Computed values

We ran LDA on orthorhombic YBiSe₃ [Cmc2₁] and found that its net magnetic moment is 0.00 μB/atom.